First-principles data

| crystal | space group | functional | remark | energy of mixing from ZrSn3Se8 and ZrSn3Te8 in the P2/m structure [meV/atom] |
|---|---|---|---|---|
| ZrSn$_{3}$Te$_{5}$Se$_{3}$ | P1, triclinic | rev-vdW-DF2 | doubtful: it includes the strain energy of another functional's geometry | -7.629 |